Computed values

crystal	space group	theory	result
CsCaAsS<sub>4</sub>	P2<sub>1</sub>/m	r2SCAN + SOC	hole-band spin splitting 0.00 meV; valence-band spin-splitting constant 0.00 eV Å; spin splitting Δ<sub>CB</sub> 0.00 meV; CB spin-splitting coefficient α 0.00 eV Å
C<sub>12</sub>H<sub>11</sub>CuIN<sub>3</sub>O	P-1	r2SCAN + SOC	hole-band spin splitting 0.00 meV; valence-band spin-splitting constant 0.00 eV Å; spin splitting Δ<sub>CB</sub> 0.00 meV; CB spin-splitting coefficient α 0.00 eV Å
BaAg<sub>2</sub>GeS<sub>4</sub>	I-42m	r2SCAN + SOC	hole-band spin splitting 0.00 meV; spin splitting Δ<sub>CB</sub> 0.00 meV
BaY<sub>2</sub>Se<sub>4</sub>	Cmcm	r2SCAN + SOC	hole-band spin splitting 0.00 meV; valence-band spin-splitting constant 0.00 eV Å; spin splitting Δ<sub>CB</sub> 0.00 meV; CB spin-splitting coefficient α 0.00 eV Å
C₉H₁₄AgN₅S₃	P6₃/m	r2SCAN + SOC	hole-band spin splitting 0.00 meV; valence-band spin-splitting constant 0.00 eV Å; spin splitting Δ<sub>CB</sub> 0.00 meV; CB spin-splitting coefficient α 0.00 eV Å
C<sub>10</sub>H<sub>18</sub>N<sub>2</sub>O<sub>2</sub>	P-1	r2SCAN + SOC	hole-band spin splitting 0.00 meV; valence-band spin-splitting constant 0.00 eV Å; spin splitting Δ<sub>CB</sub> 0.00 meV; CB spin-splitting coefficient α 0.00 eV Å
Zr<sub>3</sub>Ni<sub>3</sub>Bi<sub>4</sub>	I-43d	r2SCAN + SOC	hole-band spin splitting 12 meV; spin splitting Δ<sub>CB</sub> 6 meV
SrSbO<sub>2</sub>F	P2<sub>1</sub>/m	r2SCAN + SOC	hole-band spin splitting 0.00 meV; valence-band spin-splitting constant 0.00 eV Å; spin splitting Δ<sub>CB</sub> 0.00 meV; CB spin-splitting coefficient α 0.00 eV Å